Computed values

Q: What does DFT (r2SCAN) give for VTa3S6 [P6322] (remark: metallic, and in good metals electrons carry most of the heat)?
A: The ratio of bulk to shear moduli (K/G) is 1.28, the longitudinal acoustic velocity is 5.30 km/s, the vt is 3.28 km/s, the average sound velocity is 3.61 km/s, the Debye temperature (ΘD) is 413 K and the minimum phonon thermal conductivity is 0.97 W/mK.

Task: estimate the DFT (r2SCAN) result for Pt2La3Si4 [C2/m].
Answer: C11 161 GPa, C12 74.0 GPa, C13 66.5 GPa, C22 176 GPa, C23 78.0 GPa and C33 170 GPa

Task: estimate the r²SCAN+rVV10 result for Ta10TeSe3 [P4mm].
Answer: interband contribution to ε2 at 0.5 eV 41, interband contribution to ε2 at 0.75 eV 29, interband contribution to ε2 at 1 eV 25, interband contribution to ε2 at 1.25 eV 24, interband contribution to ε2 at 1.5 eV 26 and interband contribution to ε2 at 2 eV 20

Task: estimate the r²SCAN+rVV10 shifted to the HSE06 gap result for BaCdSbI [R-3m].
Answer: real part of the refractive index at 589 nm with the electric field perpendicular to c 3.32 and index of refraction for c-polarized light (589 nm) 3.04

Task: estimate the r²SCAN+rVV10 result for ReC2O2I2 [R-3].
Answer: electron effective mass in the ab plane 2.3 m₀

Q: What does DFT (r2SCAN) give for Sc6InAl [P4/mmm]?
A: The EFG Vzz (In) is 1.07 ×10²¹ V/m², the In quadrupolar asymmetry parameter ηQ is 0.00, the absolute value of the nuclear quadrupole coupling constant of indium is 20.0 MHz, the highest-frequency In NQR line is 3.33 MHz, the EFG Vzz (Al) is -0.22 ×10²¹ V/m² and the Al quadrupolar asymmetry parameter ηQ is 0.00.

Q: What does DFT (r2SCAN) give for Ni2SmP2 [I4/mmm]?
A: The C_abs/V of a small sphere in water (400–700 nm) is 17 μm²/μm³ and the C_abs/V of a small sphere in water (700–1350 nm) is 6.1 μm²/μm³.

Q: What does DFT (r2SCAN) give for FeCaOS [P63mc]?
A: The ∂Eg/∂p is -20.8 meV/GPa, the computed band gap volume deformation potential is 1.60 eV, the computed direct band gap deformation potential ∂Eg,dir/∂ln V is 1.15 eV, the logarithmic volume derivative of the magnetic moment is 0.21 and the K is 76.9 GPa.

Task: estimate the r²SCAN+U result for MoKF6 [Immm].
Answer: magnetization 0.063 T

Q: What does r²SCAN+rVV10 give for C4H12Cl3CuN2 [C2/c]?
A: The mean atoms-in-molecules (AIM) charge on N is -1.11 e, the mean atoms-in-molecules (AIM) charge on H is 0.23 e, the mean atoms-in-molecules (AIM) charge on Cu is 0.57 e, the mean atoms-in-molecules (AIM) charge on C is 0.27 e and the mean atoms-in-molecules (AIM) charge on Cl is -0.72 e.

Task: estimate the DFT (r2SCAN) result for PtRhRuNb [Pmmm].
Answer: interband contribution to ε2 at 0.5 eV 33, interband contribution to ε2 at 0.75 eV 32, interband contribution to ε2 at 1 eV 35, interband contribution to ε2 at 1.25 eV 37, interband contribution to ε2 at 1.5 eV 45 and interband contribution to ε2 at 2 eV 52

Q: What does DFT (r2SCAN) give for ZnCaPF [P4/nmm]?
A: The EFG Vzz (Ca) is 1.17 ×10²¹ V/m², the Ca quadrupolar asymmetry parameter ηQ is 0.00, the absolute value of the nuclear quadrupole coupling constant of calcium is 1.15 MHz, the highest-frequency Ca NQR line is 0.247 MHz, the EFG Vzz (Zn) is -0.87 ×10²¹ V/m² and the Zn quadrupolar asymmetry parameter ηQ is 0.00.

Task: estimate the DFT (r2SCAN) result for Ga7Pd4Mg3 [C2/m].
Answer: unscreened Drude plasma energy 4.99 eV, minimum unscreened plasma energy over polarizations 4.18 eV, lowest bulk plasmon energy 14.02 eV, localised surface plasmon Q factor (−ε1/ε2) for 633 nm light 0.18, αs (opaque sample) 36 % and daylight transmission at 10 nm thickness 21 %

Q: What does DFT (r2SCAN) give for NdCr2Si2 [I4/mmm]?
A: The mean Nd Bader volume is 19.4 Å^3, the mean Cr Bader volume is 13.9 Å^3 and the mean Si Bader volume is 21.3 Å^3.

Q: What does DFT (r2SCAN) give for Al10V [Fd-3m]?
A: The per-atom electron population of the occupied V(3d) states is 4.3, the occupied V 3d band centre relative to EF is -1.97 eV, the per-atom electron population of the occupied Al(3p) states is 2.1 and the occupied Al 3p band centre relative to EF is -4.15 eV.

Q: What does r²SCAN+rVV10 give for CsScUS5 [Cmcm]?
A: The C44 is 8.2 GPa, the C55 is 25.1 GPa and the C66 is 22.3 GPa.

Task: estimate the DFT (r2SCAN) result for Al3PtSr3Ge2 [P-62m].
Answer: per-atom electron population of the occupied Ge(4p) states 3.6 and occupied Ge 4p band centre relative to EF -1.54 eV

Task: estimate the DFT (r2SCAN) result for CaCs2I3Br [Immm].
Answer: r2SCAN band gap before spin-orbit correction 4.52 eV

Task: estimate the r²SCAN+rVV10 shifted to the HSE06 gap result for YbK2I4 [I4/mmm].
Answer: real part of the refractive index at 589 nm with the electric field perpendicular to c 1.80 and index of refraction for c-polarized light (589 nm) 1.76

Q: What does DFT (r2SCAN) give for CuHfY [Cmcm]?
A: The compression modulus is 84 GPa.

Q: What does r²SCAN+rVV10 give for PuCuKSeS2 [P21/m]?
A: The copper 3d density of states at the Fermi energy per eV per copper atom is 0.24, the plutonium 6d density of states at the Fermi energy per eV per plutonium atom is 0.082, the plutonium 5f density of states at the Fermi energy per eV per plutonium atom is 1.97, the selenium 4p density of states at the Fermi energy per eV per selenium atom is 0.33 and the sulfur 3p density of states at the Fermi energy per eV per sulfur atom is 0.041.

Task: estimate the DFT (r2SCAN) result for Ga4Ca [C2/m].
Answer: V/N 20 Å³/atom

Task: estimate the DFT (r2SCAN) result for Rh4TiSc3 [P4/mmm].
Answer: mean atoms-in-molecules (AIM) charge on Sc 1.57 e, mean atoms-in-molecules (AIM) charge on Ti 1.50 e and mean atoms-in-molecules (AIM) charge on Rh -1.55 e

Q: What does DFT (r2SCAN) give for AgCoZr2 [P4/mmm]?
A: The ρλ figure of merit along the worst transport axis is 41.4 ×10⁻¹⁶ Ω m².